r²SCAN on r²SCAN+rVV10 geometries run on adsorbate-free CoSi2(111) cut to expose an intact Si-Co-Si sandwich layer, I atom (in HfI3; bonded to Hf) of reacted HfI4 (split into HfI3 (on Co and Si) and I (on Co and Si)), adsorbed at an areal density of 0.91/nm² (remark: other products may be lower) finished: initial-state Bader charge of I (no core hole) = -0.49 e, Bader charge of I with the core hole (hole charge included) = 0.04 e, extra electrons in the adsorbate's Bader volumes with the core hole relative to the ground state (overestimate of charge transfer) = 0.72